DFT results

With LAK on r²SCAN geometries, we obtain for an O atom (bonded to 2 In and 1 Ga; 3.37 Å from the defect) at interstitial H (charge +1; as a hydroxyl; nearest metals Zn at 2.5 Å, In at 2.7 Å, Zn at 2.8 Å, Ga at 3.0 Å and Zn at 3.0 Å) in amorphous multicomponent oxide with In, Ga and Zn cations in a mole ratio of 1:3:2 (remark: such values missed their lab check; a learned potential made the glass) a quadrupole coupling C_Q of ¹⁷O of 4.88 MHz.

With HISS, we obtain for H interstitial in amorphous InGaZnO4 (cooling rate 270 K/ps) (remark: a learned potential made the glass; not checked against measurements) a standard deviation over sites of the lowest single-hop barrier (charge +1, the proton moves to another O) of 0.34 eV.

With r²SCAN + Boltzmann transport with a constant mean free path, we obtain for tetragonal Mg2Ir5SiB2 (P4/mbm, no. 127) (r2SCAN structure) (remark: not checked against measurements) a transverse orbital magnetoresistance Δρ/ρ (averaged over three axes, with field times mean free path at 100 T nm) of 3.7 %, a transverse orbital magnetoresistance Δρ/ρ (averaged over three axes, with field times mean free path at 1000 T nm) of 84 %, a longitudinal orbital magnetoresistance Δρ/ρ (averaged over three axes, with field times mean free path at 100 T nm) of 2.5 % and a longitudinal orbital magnetoresistance Δρ/ρ (averaged over three axes, with field times mean free path at 1000 T nm) of 44 %.

Calculations on the recoil ejection of F from the surface of Si(100)(2×1) with Cl–Si–Si–Cl dimers after replacement of Cl by F to a coverage of 1.7 × 10¹⁴ atoms/cm² (kick along the outward normal to the F atom, which has 1 F-Si bond to the surface and lies 0.44 Å below the highest atom, 1.18 nm² cell at 0 K) with r2SCAN meta-GGA (remark: Bader's method divides the host's own bonds unreliably) yield a mean Bader charge of the Si bonded to it (before the kick) of 0.83 e.